Simulation summary

With r2SCAN, we obtain for Au$_4$Ag$_8$Ge (Pm) a states at Fermi level with spin-orbit coupling of 0.27 per eV per atom.
Calculations on Mg8Pd2Zn (Cm) with r2SCAN yield a mean Bader basin volume (Mg) of 7.9 Å³, a mean Bader basin volume (Pd) of 50.5 Å³ and a mean Bader basin volume (Zn) of 45.1 Å³.
With r2SCAN, we obtain for MnHfAs$_2$ (P$\bar{6}$m2) a quadrupole coupling size (Mn) of 7.07 MHz and a highest NQR line (Mn) of 2.12 MHz.
With r²SCAN+rVV10, we obtain for Zn$_3$Cs$_2$Se$_4$ (Ibam) a nearest neighbours (Zn–Se) of 2.45 Å and a nearest neighbours (Cs–Se) of 3.64 Å.
Calculations on Mn7P4 (P-6m2) with r2SCAN (remark: metallic, and in good metals electrons carry most of the heat) yield a bulk over shear modulus of 1.54, a longitudinal sound speed of 6.13 km/s, a transverse sound speed of 3.61 km/s, a mean sound speed of 4.00 km/s, a Debye temperature of 513 K and a minimum lattice thermal conductivity of 1.4 W/(m K).
With r²SCAN+rVV10, we obtain for AgIr$_2$La$_4$ (R$\bar{3}$m) a unscreened plasma energy of free electrons of 2.92 eV, a least unscreened plasma energy over polarisations of 2.65 eV, a lowest plasmon of 11.53 eV, a plasmonic quality −ε1/ε2 at 633 nm of 0.31, a sunlight absorbed by an opaque piece of 45 % and a daylight through a 10 nm film of 40 %.
Calculations on Zn$_6$TiHf (P4/mmm) with r2SCAN yield a volume of 15.3 Å³ per atom.
With r2SCAN, we obtain for Cd$_2$Hg (I4/mmm) a nearest neighbours (Cd–Cd) of 2.87 Å and a nearest neighbours (Hg–Cd) of 2.88 Å.
With r²SCAN+rVV10, we obtain for PuMnKSe$_3$ (Cmcm) an electron mass (along c) of 6.6 m_e and an electron mass (along a) of 7.1 m_e.
With r2SCAN, we obtain for TlPb2NpO8 (Cmmm) a field gradient Vzz (Tl) of -28.9 ×10²¹ V/m², a field gradient's asymmetry (Tl) of 0.61, a field gradient Vzz (Pb) of -13.2 ×10²¹ V/m² and a field gradient's asymmetry (Pb) of 0.52.
With r²SCAN+rVV10, we obtain for FrAgCl₂ (Cmcm) a hole mass (along c) of 0.60 m_e and a hole mass (along a) of 3.2 m_e.
With r²SCAN+rVV10, we obtain for GaPt$_2$Te$_3$ (P$\bar{3}$m1) an energy of formation of -0.43 eV per atom.
With r2SCAN, we obtain for ZrSc (Cmcm) a mean Bader basin volume (Sc) of 15.3 Å³ and a mean Bader basin volume (Zr) of 32.4 Å³.
Calculations on RhNiMg$_4$La$_2$ (Amm2) with r2SCAN yield an electrons per atom (filled shells, La 5d) of 2.7, a band centre from the Fermi level (filled shells, La 5d) of -1.81 eV, an electrons per atom (filled shells, La 4f) of 0.2, a band centre from the Fermi level (filled shells, La 4f) of -1.32 eV, an electrons per atom (filled shells, Ni 3d) of 9.0 and a band centre from the Fermi level (filled shells, Ni 3d) of -1.58 eV.
With r2SCAN, we obtain for ScMnZnS$_4$ (Imma) (remark: elastically unstable) an elastic constant (C11) of 137 GPa, an elastic constant (C12) of 45.1 GPa, an elastic constant (C13) of 64.5 GPa, an elastic constant (C22) of 133 GPa, an elastic constant (C23) of 67.1 GPa and an elastic constant (C33) of 109 GPa.
With r²SCAN+rVV10, we obtain for C18H28FeN14O2Se2 (P-1) an electrons per atom (filled shells, Fe 3d) of 6.6, a band centre from the valence band top (filled shells, Fe 3d) of -0.97 eV, an electrons per atom (filled shells, C 2p) of 2.5, a band centre from the valence band top (filled shells, C 2p) of -6.43 eV, an electrons per atom (filled shells, O 2p) of 5.0 and a band centre from the valence band top (filled shells, O 2p) of -5.11 eV.
With r²SCAN+rVV10, we obtain for ZrTl$_3$Br$_6$ (P2$_1$/c) a magnetisation of 0.035 T.
With r2SCAN, we obtain for SrAu5In (I-4m2) a states at the Fermi level per eV per atom of its element (Sr 4d) of 0.41, a states at the Fermi level per eV per atom of its element (Au 5d) of 0.058, a states at the Fermi level per eV per atom of its element (In 5s) of 0.075 and a states at the Fermi level per eV per atom of its element (In 5p) of 0.32.
Calculations on Fr2AgGaCl6 (Fm-3m) with r²SCAN+rVV10 yield a mean electron mass of 0.30 electron masses.
With r²SCAN+rVV10, we obtain for VTaSe$_3$ (C2/m) a sizes of spin moments (with spin-orbit coupling, V) of 1.37 μB.
Calculations on PdTh$_2$ (I4/mcm) with r2SCAN (remark: metallic, and in good metals electrons carry most of the heat) yield an electronic thermal conductivity by Wiedemann Franz at 300 K of 14 W/(m K), a bulk over shear modulus of 4.22, a longitudinal sound speed of 3.09 km/s, a transverse sound speed of 1.31 km/s, a mean sound speed of 1.48 km/s, a Debye temperature of 148 K and a minimum lattice thermal conductivity of 0.36 W/(m K).
Calculations on C$_{20}$H$_{14}$F$_2$N$_2$ (P2$_1$/c) with r²SCAN+rVV10 yield a volume of 9.7 Å³ per atom.
With r2SCAN, we obtain for Pa2S3 (Pnma) a states at the Fermi level per eV per atom of its element (Pa 6d) of 0.27, a states at the Fermi level per eV per atom of its element (Pa 5f) of 0.95 and a states at the Fermi level per eV per atom of its element (S 3p) of 0.024.
Calculations on Bi$_{14}$Cd$_8$Ba$_{11}$ (C2/m) with r²SCAN+rVV10 yield a nearest neighbours (Cd–Bi) of 2.87 Å, a nearest neighbours (Bi–Bi) of 3.15 Å and a nearest neighbours (Ba–Bi) of 3.45 Å.
With r2SCAN, we obtain for Mn$_2$VB$_4$ (Immm) a net moment of 0.65 μB per atom.
Calculations on HfBa$_2$SeS$_3$ (Immm) with r²SCAN+rVV10 shifted to the HSE06 gap yield a computed onset above band gap of 0.19 eV, an onset of direct absorption at 10 per μm of 2.82 eV, a direct absorption at 589 nm of 1.8 per μm and an efficiency of an ideal solar cell 0.5 μm thick by direct absorption of 22.9 %.
With r2SCAN, we obtain for FrClF4 (C2/c) an electron density of states mass of 17 m_e, an effective density of conduction states at 300 K of 1.8e+21 per cm³, a distance to the next conduction band of 0.00 eV, a hole mass of 13 m_e, a hole density of states mass of 14 m_e and an effective density of valence states at 300 K of 1.3e+21 per cm³.
Calculations on La13Al2 (P-1) with r2SCAN yield a volume of 34.5 Å³ per atom.
With r2SCAN, we obtain for Zn$_2$MgCa$_2$ (C2/c) a width of hyperbolic range of 0.00 eV and a mean interband ε2 from 800 to 2500 nm of 47.
With r2SCAN, we obtain for Ti$_2$Y$_2$KO$_5$S$_2$ (P4/mmm) an elastic constant (C11) of 181 GPa, an elastic constant (C12) of 44.9 GPa, an elastic constant (C13) of 37.8 GPa, an elastic constant (C33) of 125 GPa, an elastic constant (C44) of 9.3 GPa and an elastic constant (C66) of 67.9 GPa.
With r2SCAN, we obtain for hexagonal Li3P (P63/mmc) a distance to the next valence band of 0.00 eV.
With r2SCAN, we obtain for Bi$_2$ZnTi$_4$ (I4/mcm) an energy of formation of -0.27 eV per atom.